Calculated properties

With RPBE ΔSCF on r2SCAN+rVV10 geometries, we obtain for a C atom (bonded to 3 H and O; one of 4 alike) of intact adsorbed Ti(OMe)4 on clean Cu(111) surface (adsorption density 1.14 nm⁻²) (remark: its lab check passed, but had no case like this; the hole is probably overscreened in this small cell; a charge-transfer final state, so the main line may lie higher) a binding energy of the C 1s photoemission line (zero at the Fermi level, calibrated using one measured line) of 286.85 eV.
With hybrid DFT (HSE06), we obtain for a near-interface V_As in a pseudomorphic In₀.₅Ga₀.₅As/InP(001) heterostructure (in the In₀.₅Ga₀.₅As, 9.6 Å away from interface 2, site bonded to 2 gallium and 2 indium atoms) (remark: one site in one model; one charge is only metastable; not converged with the cell's size; this method missed its lab check; includes rebonding) a vertical trap level above EV of In₀.₅Ga₀.₅As, charge state -1 → -2 of 1.54 eV, a lattice relaxation energy following the vertical -1 → -2 transition of 0.38 eV, a vertical trap level above EV of In₀.₅Ga₀.₅As, charge state -2 → -1 of 0.66 eV, a lattice relaxation energy following the vertical -2 → -1 transition of 0.50 eV and a ΔQ = (Σ mi ΔR_i²)^½ between charge states -1 and -2 of 9.0 amu^½ Å.
Calculations on CO/F-covered AlN(0001), 3 F per 4 top Al (molecular adsorption, coverage 1.00 nm⁻²) with r2SCAN+rVV10 (remark: the slab has an unscreened polarization field; a bond of the surface opens) yield a surface distortion energy of 0.37 eV, a deformation energy of the adsorbate of 0.01 eV, an interaction term of the adsorption energy, with adsorbate and surface in their deformed geometries of -1.54 eV, a change in nonlocal dispersion energy on adsorption of -0.12 eV, a zero-point vibrational energy difference upon adsorption of 0.07 eV and a highest harmonic wavenumber of the adsorbate of 2302 1/cm.
Calculations on O adatom on free-standing monolayer SnO with hybrid DFT (HSE06) (remark: at one charge the adatom has sunk in, nearly as a split interstitial; such values missed their lab check) yield an E(0/2-) - E_VBM of 2.60 eV, an E_CBM - E(0/2-) of 1.40 eV and a vacuum-referenced (0/-2) charge transition level of -3.50 eV.
Calculations on conversion of one WCl₆(g) with 3 HCOOH(g) to W(s), releasing 3 CO₂(g) and 6 HCl(g) with optB88-vdW//rev-vdW-DF2 (remark: this method missed its lab check, putting depositions too far uphill) yield a reaction energy without zero-point or thermal corrections of 1.58 eV, a reaction free energy ΔG(T = 200 °C, pi = 1 bar for each gas) of -2.13 eV, a reaction free energy ΔG(T = 300 °C, pi = 1 bar for each gas) of -2.79 eV and a reaction free energy ΔG(T = 400 °C, pi = 1 bar for each gas) of -3.44 eV.
Calculations on an O atom (bonded to 1 In and 2 Ga; 2.64 Å from the defect) at an O vacancy holding one H (charge +1; as H on metal; the missing O was bonded to 1 In and 2 Ga; nearest metals Ga at 1.7 Å, In at 2.1 Å, Ga at 2.3 Å, Ga at 3.2 Å and Ga at 3.4 Å) in amorphous InGaO_x (In/Ga = 1/5) with HSE06 on r2SCAN geometries (remark: such values missed their lab check; a learned potential made the glass) yield a ¹⁷O quadrupolar coupling constant C_Q of 6.37 MHz.
Calculations on a V_O–2H complex near the interface of SiO₂ on the polar Al₀.₂₅Ga₀.₇₅N faces (interface 1, a-SiO₂ on the metal face of Al₀.₂₅Ga₀.₇₅N(0001), 1.0 Å into the SiO₂) with hybrid DFT (HSE06) (remark: one site in one model; includes a wider rearrangement of the stack; not checked against measurements) yield a binding energy (positive if bound) relative to 2 separate atoms of interstitial H 3.8 Å into the amorphous SiO2 (Fermi level at mid-gap of Al0.25Ga0.75N) of -1.02 eV.
With ωB97X-D3(BJ), we obtain for Si(CH₃)(OH)₃ + H₂O → Si(OH)₄ + CH₄ (gas-phase protonolysis) a R_Si–C (reacting bond in reactant 1) of 1.85 angstrom, a first-reactant Mayer bond order for the Si–C bond that undergoes reaction of 1.15, a q(Si) (Hirshfeld, reactant 1) of 0.52 e, a r(H-O) for the reacting bond of reactant 2 of 0.96 angstrom and a MBO of the reacting H–O bond in reactant 2 of 1.00.
Calculations on iridium on a lattice site in Si-I (total magnetic moment 1 μB for q = 0 and 0 μB for q = -1) with HSE06 + one-dimensional multiphonon theory (remark: from an extrapolated curve; such values missed their lab check badly, and real capture can be far faster) yield an electron capture cross-section σn at 300 K via direct multiphonon emission, defect charge q = 0 before capture of 3.9e-15 cm², an electron capture cross-section σn at 150 K via direct multiphonon emission, defect charge q = 0 before capture of 6.6e-15 cm², an electron capture cross-section σn at 450 K via direct multiphonon emission, defect charge q = 0 before capture of 2.8e-15 cm², a direct multiphonon rate coefficient for electron capture at T = 300 K into the defect with initial charge q = 0 of 8.1e-08 cm³/s and an Eσ for electron capture near 300 K, initial charge state q = 0 of -0.02 eV.
With hybrid DFT (HSE06), we obtain for Be on Ga's site next to C on O's site in beta-Ga2O3 (C2/m) (charge 0, spin 1/2, on the Ga site with 4 O at a mean 1.84 Å and the O site with 3 Ga at a mean 1.87 Å, about C1 symmetry, nucleus: Ga with 4 O at 1.92 to 2.19 Å and 1 C at 1.99 Å, 1.99 Å from the atom with the most spin) (remark: this charge is never the stable one) a nuclear quadrupole coupling constant (NQCC) of gallium-69 of -45.2 MHz, an asymmetry parameter η of 0.51, a spin density integrated over the atom's Voronoi cell of 0.005 electrons, a site-projected net spin of s character (PAW sphere) of -0.004 electrons and an integrated d spin density inside the atomic PAW sphere of 0.006 electrons.
Calculations on the ligand transfer F* + B(CH3)3 → CH3* + BF(CH3)2, which hands CH3 to a top Al atom (originally bonded to 3 O and 3 F) on fluorinated α-Al₂O₃(0001) with 15.3 F/nm² (surface area of 1.37 nm² per cell) with RPBE//r2SCAN+rVV10 (remark: r2SCAN+rVV10 missed its lab check on barriers; a surface atom is also pulled from its site; the product has a lower form) yield an overall activation energy with desorption included, taken as the largest climb from any state to a later one of 2.40 eV.
With HSE06-D3(BJ)//r2SCAN+rVV10, we obtain for the reaction Cd* + 2 F* + Zn(C2H5)2(g) → Cd vacancy + CdF(C2H5)(g) + ZnF(C2H5)(g) at a top Cd atom (originally bonded to 7 F) on CdF₂ (111) (surface area of 1.50 nm² per cell) (remark: r2SCAN+rVV10 missed its lab check on which materials etch) an energy change of the overall reaction per etched atom of 3.44 eV.
Calculations on a Ta atom (in C12H29N3Ta; bonded to 3 N, and to 2 O of the surface) of the adsorbed product of the step O-H* + Ta(NtBu)(NEt2)3 → O-Ta(NtBu)(NEt2)2* + HNEt2 on OH-terminated amorphous Ta₂O₅ (4.7 OH nm⁻²) (adsorption density 0.79 nm⁻²) with r2SCAN+rVV10 (remark: one small patch, and a learned potential made the glass; the surface is metastable, as it has a lower form; the product may have lower forms) yield a distance from Ta to its nearest bonded N neighbour of 1.80 angstrom, a longest Ta–N bond length of 2.01 angstrom, a shortest adsorbate–surface Ta–O distance of 2.14 angstrom, a longest adsorbate–surface Ta–O bond of 2.16 angstrom and a z − z(top heavy atom of the adsorbate-free surface) of -0.2 angstrom.
Calculations on an ordered monolayer of the carboxylic acid C9H18O2 (R-COOH → RCOO* + ½ H2, R = octyl) on bare (100) surface of ZrN (3.18 molecules/nm², 1 per cell) with r2SCAN+rVV10 on rev-vdW-DF2 geometries (remark: not checked against measurements) yield an energy of reaction per attached molecule starting from the unfunctionalised substrate and the gas (negative if downhill) of -3.72 eV and a WF of the uncoated surface of 2.28 eV.
Calculations on a complex of a titanium dopant on a magnesium site and a boron dopant on a magnesium site in B1 MgO (charge -1, spin 1, about Cs symmetry, nucleus: Ti with 6 O at 2.08 to 2.28 Å and 1 B at 2.17 Å, part of the defect and with the most spin) with r2SCAN on HSE06 geometries yield a spin density integrated over the atom's Voronoi cell of 1.219 electrons.
With PBEsol on rescaled r2SCAN geometries, we obtain for a substrate-free layer, 1.19 nm thick, parallel to the (111) plane of Au (Fm3̄m, cubic) (5 atomic layers thick, top surface covered by an ordered hydrogen overlayer at 6.8 atoms nm⁻²) (remark: not checked against measurements) a hydrogen adsorption energy ΔE_ads per adatom (referenced to ½ H₂, negative if favorable, without zero-point correction) of -0.04 eV.
Calculations on gallium diffusing by the vacancy mechanism in RuSi (Pm3̄m, cubic) (replacing silicon, with a silicon-site vacancy as its partner) with RPBE on r2SCAN geometries (remark: not checked against measurements; activation energies built on it missed their lab check) yield a migration energy for three-dimensional diffusion of 1.64 eV and a peak energy of the highest impurity–vacancy exchange step, measured from the most strongly bound impurity–vacancy pair of 1.64 eV.
With DFT (r2SCAN), we obtain for a Ga atom (neighbours O at 1.83, 1.93 and 1.93 Å; H at 1.59 Å; nearest metal Zn at 2.80 Å; 1.59 Å from the defect) at an O vacancy holding one H (charge -1; as H on metal; the missing O was bonded to 2 In and 1 Ga; nearest metals Ga at 2.0 Å, In at 2.4 Å, In at 2.4 Å, Zn at 3.1 Å and Ga at 3.1 Å) in amorphous multicomponent oxide with In, Ga and Zn cations in a mole ratio of 2:1:3 (remark: not checked against measurements; a learned potential made the glass; it may ionize in a larger cell; metals trap two of the electrons, and in HSE06 such forms are almost never as stable as charge +1; includes a lasting rearrangement of the glass; without the cell's charged background, about 0.2 eV higher per unit of positive charge; with the core hole its sign may differ) an initial-state Ga 1s binding energy relative to the average for gallium in the defect-free film of 0.01 eV and an initial-state Ga 1s core-level binding energy shift relative to the same atom in the defect-free structure of 0.13 eV.
With r2SCAN+rVV10, we obtain for polar orthorhombic (Pca21) Hf₀.₅Zr₀.₅O₂ with Sr on 3.12% of the cation sites and compensating vacancies on 1.56% of the O sites (in-plane cell vectors of the polar phase's (001) plane scaled by +2% biaxial strain, own orientation of lowest energy, one special quasi-random Zr₁₆Hf₁₅SrO₆₃ cell) a mean Sr charge state from Bader partitioning, positive for electron loss of 1.60 e, a mean Hf charge state from Bader partitioning, positive for electron loss of 2.73 e, a mean Zr charge state from Bader partitioning, positive for electron loss of 2.69 e and a mean O charge state from Bader partitioning, positive for electron loss of -1.36 e.
Calculations on the band of the bend of OH bonded to Si (the 3rd highest in wavenumber of 3 such; one mode per cell) at the reacting site before the step O-H* + O-Si(nPr)Cl2* → (O)2Si(nPr)Cl* + HCl (earlier: Si(nPr)Cl3 binds at O-H and loses Cl as HCl) on a-SiO₂ (4.1 OH/nm²) (in-plane cell area of 1.5 nm²) with DFT-PBEsol (remark: such values missed their lab check in r2SCAN+rVV10; one small patch, and a learned potential made the glass) yield a harmonic frequency of 873 1/cm.
Calculations on a recoil event initiated on the hafnium sublattice of HfO₂ (monoclinic P2_1/c baddeleyite structure with a < b < c and β = 99°, CN = 7 (O), 192-atom cell, 0 K, knock-on about 3° from the direction straight away from one bonded neighbour, 16° off aiming at a bonded neighbour, 68° to [001], line of flight 0.6 Å from the O atom 2.1 Å in front, one MD trajectory after a 61.6 eV recoil) with DFT (r2SCAN) (remark: not checked against measurements) yield a total formation energy of the relaxed residual defects of 9.35 eV.
Calculations on the elementary step Ru(CO)₄* → Ru(CO)₃* + CO* over Ru(0001) in the presence of 7.9 preadsorbed NH species per nm² (in-plane cell area 1.02 nm²) with rev-vdW-DF2 (remark: this method missed its lab check on clean surfaces' barriers; the layer rearranges into a higher form than its reference, and a lower one may exist) yield a saddle-point energy with respect to the gaseous reactant of -3.34 eV.
Calculations on an O vacancy with added F near the interface of amorphous HfO2 on amorphous SiO2 (2.7 Å into the amorphous HfO2 from interface 1) with HISS (remark: one site in one model; the glass itself may hold the carrier; includes a wider rearrangement of the stack; the same calculation in HSE06 missed its lab check) yield an ε(+1/-1) − E_VBM, a-HfO₂ of 5.48 eV.
With HSE06 on r2SCAN geometries, we obtain for a Zn atom (bonded to 4 O; 3.89 Å from the defect) at interstitial H (charge +1; as a hydroxyl; nearest metals Zn at 2.4 Å, Zn at 2.5 Å, Ga at 2.6 Å, Zn at 2.7 Å and Ga at 3.4 Å) in amorphous GaZnO_x (Ga/Zn = 1/2) (remark: such values missed their lab check; a learned potential made the glass; includes a lasting rearrangement of the glass) a ⁶⁷Zn C_Q of -18.9 MHz.
With LAK on r2SCAN geometries, we obtain for a Ga atom (bonded to 4 O; 3.87 Å from the defect) at interstitial H (charge -1; as a hydroxyl; nearest metals Ga at 2.3 Å, Zn at 2.4 Å, In at 3.0 Å, Ga at 3.1 Å and In at 3.1 Å) in amorphous In-Ga-Zn oxide (In:Ga:Zn = 1:1:2) (remark: such values missed their lab check; a learned potential made the glass; it may ionize in a larger cell; metals trap two of the electrons, and in HSE06 such forms are almost never as stable as charge +1) a ⁷¹Ga quadrupolar coupling constant C_Q of 8.8 MHz.
Calculations on a complex of hydrogen at an interstitial site and a magnesium dopant on a silicon site in 4H-SiC (lowest formation energy configuration for each q) with hybrid DFT (HSE06) (remark: not checked against measurements) yield a defect level E(+1/0) − Ev, hydrostatic strain with ΔV/V₀ = -1.5% of 0.292 eV, a defect level E(+1/0) − Ev, hydrostatic strain with ΔV/V₀ = +1.5% of 0.259 eV, a thermodynamic transition level ε(+1/0) relative to the valence band maximum under -2% biaxial strain in the (001) plane of 0.200 eV, a thermodynamic transition level ε(+1/0) relative to the valence band maximum under +2% biaxial strain in the (001) plane of 0.186 eV, a (+1/0) charge transition level above the VBM at -1% strain under uniaxial stress along [100], most favorable defect orientation of 0.190 eV and a (+1/0) charge transition level above the VBM at +1% strain under uniaxial stress along [100], most favorable defect orientation of 0.214 eV.
Calculations on an m-Hf₀.₅Zr₀.₅O₂ (010) slab in vacuum (P21/c, 6 cation layers) (alternating Hf/Zr layers, 1 × (3 O → 2 N) substitution per face per 27 Å² cell) with one-shot HSE06 on r2SCAN+rVV10 orbitals and geometries (remark: not checked against measurements) yield an ionization energy shift with respect to the bare film (referenced to the bulk band edge, average of both faces) of -1.97 eV.
With PBEsol on rescaled r2SCAN geometries, we obtain for a freestanding 1.19-nm-diameter nanowire oriented along the [110] direction of Al₂Sc (Fd3̄m, cubic) (33 atoms per unit cell, composition Al₂₂Sc₁₁) a largest atomic moment, m_max of 0.31 Bohr magnetons, a minimum local magnetic moment (negative if antiparallel to the largest) of 0.00 Bohr magnetons and a summed site magnetic moments Σm_i per 33-atom cell of 2.00 Bohr magnetons.
Calculations on Ga-site Al near the a-Al₂O₃/a-InGaZnO₄ interface (d = 0.3 Å from interface 2 into a-InGaZnO₄, local coordination 5 × O) with DFT (r2SCAN) (remark: one site in one model; a metastable level in HSE06; the glass itself may hold the carrier; the same calculation in HSE06 missed its lab check) yield an ε(+1/0) − E_VBM, a-InGaZnO₄ of 0.55 eV.
Calculations on the gas-phase ligand-exchange reaction WBr₅ + AlI₃ → WBr₄I + AlBrI₂ with PW6B95-D3(BJ)//ωB97X-D3(BJ) (remark: not checked against measurements; strong spin-orbit coupling is left out) yield a ΔrH(298 K) of -10.3 kJ mol⁻¹.
With transition-state theory on HSE06-D3(BJ)//r2SCAN+rVV10, we obtain for the etch step *Zn + *SH + HCl(g) → *Zn-Cl + H2S(g) (HCl turning SH into H2S) on cubic (zinc-blende) ZnS(110) with one H₂S per top Zn, 1/3 dissociated as SH + H (surface area of 1.22 nm² per cell) (remark: not checked against measurements; the reference surface relaxed to a lower form) a log10 r (r in s⁻¹ per free site) from the gas phase at 1 Torr, 25 °C of 0.0, a log10 r (r in s⁻¹ per free site) from the gas phase at 1 Torr, 250 °C of 0.9, a log10 r (r in s⁻¹ per free site) from the gas phase at 1 Torr, 600 °C of 1.5, a log10 of the first-order rate constant in s⁻¹ for reaction of the adsorbed reactant at 25 °C of 3.8, a log10 of the first-order rate constant in s⁻¹ for reaction of the adsorbed reactant at 250 °C of 7.2 and a log10 of the first-order rate constant in s⁻¹ for reaction of the adsorbed reactant at 600 °C of 9.0.
With optB88-vdW//rev-vdW-DF2, we obtain for the loss of one H atom from adsorbed CH₃CH₂I to the Mo(110) surface, leaving CH₂CH₂I* and H*, at a fluorine precoverage of 10.7 atoms per nm² (in-plane cell area 1.12 nm²) (remark: the same calculation in rev-vdW-DF2 missed its lab check on clean surfaces' barriers; the layer has a lower arrangement that the search missed; the barrier may be too high, as the path starts above the reactants' lowest state; the layer rearranges into a higher form than its reference, and a lower one may exist; the clean surface's value is doubtful) a ΔETS relative to the clean surface (gas-phase reference for both) of 1.31 eV.